{"compound": "Nb", "space_group": "Im-3m", "system": "+0.75% uniaxial strain along [001]", "method": "vdW-DF2", "ab-plane ρ × λ [10⁻¹⁶ Ω m²]": 4.097, "(ρλ)_c [10⁻¹⁶ Ω m²]": 4.157, "total energy per atom referenced to zero strain [meV per atom]": 0.428, "uniaxial stress (tension positive) [GPa]": 0.968}
{"compound": "FrPdH2", "space_group": "Cmcm", "method": "r²SCAN-L", "density of electronic states g(E) within roughly 0.4 eV on either side of the Fermi level [states/eV per atom]": 0.122}
{"compound": "V2CuC", "space_group": "R3m", "method": "PET-OMAD-S (machine-learned potential)", "E_form [eV/atom]": -0.28}
{"compound": "Ca2AgY", "space_group": "P4mm", "system": "on the lattice of Ca2MgY", "method": "TPSS", "calculated band gap [eV]": 0.00}
{"compound": "RhNiCuAl3", "space_group": "Amm2", "method": "DFT-HSE06", "density of electronic states g(E) within roughly 0.2 eV on either side of the Fermi level [states/eV per atom]": 0.263}
{"compound": "V5Au", "space_group": "Cmmm", "method": "DFT-HSE06", "E_form [eV/atom]": -0.06}
{"compound": "HfSn2SiO8", "space_group": "I-4m2", "method": "DFT-r2SCAN", "electron effective mass m* [mₑ]": 0.34}
{"compound": "Lu2PdAg", "space_group": "P4/mmm", "method": "DFT-PBEsol", "bulk modulus B [GPa]": 96}
{"compound": "OsPdP", "space_group": "F-43m", "method": "RPA@r²SCAN", "E_form [eV/atom]": -0.13}
{"compound": "ordered Nb2CSe0.5S0.5Te", "space_group": "Cm", "method": "r²SCAN+D3(BJ)", "average bond length from S to its 3 closest atoms [angstrom]": 2.494, "average bond length from Se to its 3 closest atoms [angstrom]": 2.612}
{"compound": "TiRhPtAl", "space_group": "I-4m2", "system": "on the lattice of TiCoPtAl", "method": "DFT-HSE06", "density of electronic states g(E) within roughly 0.2 eV on either side of the Fermi level [states/eV per atom]": 0.130}
{"compound": "A15 V3Sn", "space_group": "Pm-3n", "method": "PBEsol+DMFT", "largest screened d-shell local moment in the paramagnetic phase [μ_B]": 0.401, "largest instantaneous d-electron local moment [μ_B]": 1.959, "quasiparticle mass enhancement 1/Z": 1.435}